| compound | symmetry | case | theory | remark | highest optical phonon frequency at Γ [1/cm] |
|---|---|---|---|---|---|
| RuPd5 | P-62m | +3% uniaxial strain along [11-20], other dimensions held | MACE-MPA-0 (machine-learned potential) | without LO-TO splitting | 167 |
| Ta2W2CN3 | P3m1 | - | MACE-MPA-0 (machine-learned potential) | without LO-TO splitting | 504 |
| La6IrO12 | R-3 | [0001] axis strained uniaxially by +1.6% | DFT (r2SCAN) | without LO-TO splitting | 663 |
| Na2SrSnBr6 | R3 | - | DFT (PBEsol) | without LO-TO splitting | 157 |